First-principles data

## dissociation of adsorbed AlCl3 into adsorbed AlCl2 and Cl on CO-precovered Al/Co-terminated CoAl(110) (6.6 CO/nm²), A = 0.91 nm²
harmonic transition-state theory on optB88-vdW//rev-vdW-DF2 results
remark: the same calculation in rev-vdW-DF2 missed its lab check on clean surfaces' barriers; the saddle has no imaginary mode on a rigid slab; the layer rearranges into a higher form than its reference, and a lower one may exist; may be too fast, as any rise to the separated fragments isn't counted
log10(sr) at 300 °C, with sr the reactive sticking coefficient without blocking by the layer: -2.7

## reaction Ru(Me-amd)2(CO)2* → Ru(CH3NC(CH3)NCH2)(Me-amd)(CO)2* + H* on Ru(10-15) precovered with 10.6 B per nm², 1.69 nm² cell, Me-amd: N,N'-dimethylacetamidinate
harmonic transition-state theory on RPBE//rev-vdW-DF2 results
remark: the barrier may be far too high, as the path may not begin at the reactant's lowest pose; the surface itself rearranges; the search may have missed a lower arrangement of the layer; may be too fast, as any rise to the separated fragments isn't counted
log10 of the reactive sticking coefficient at 300 °C: -8.5

## reaction Rh(acac)(CO)2* → Rh(acac)(CO)* + CO* on Rh(211) precovered with 1.7 acac per nm², 1.78 nm² cell, acac: acetylacetonate
harmonic transition-state theory on r2SCAN+rVV10//rev-vdW-DF2 results
remark: the same calculation in rev-vdW-DF2 missed its lab check on clean surfaces' barriers; any barrier to entering the layer is left out; the slab's lower magnetic state isn't used; may be too fast, as any rise to the separated fragments isn't counted
log10(sr) at 300 °C, with sr the reactive sticking coefficient without blocking by the layer: 0.0

## elementary step MoOCl4* → MoCl4* + O* on CO-covered Mo(110) with 10.7 preadsorbed CO per nm², A = 1.12 nm²
harmonic transition-state theory on optB88-vdW//rev-vdW-DF2 results
remark: the same calculation in rev-vdW-DF2 missed its lab check on clean surfaces' barriers; the layer rearranges into a higher form than its reference, and a lower one may exist; any barrier to entering the layer is left out; only an estimate, as no saddle converged
log10(sr) at 300 °C, with sr the reactive sticking coefficient without blocking by the layer: -4.3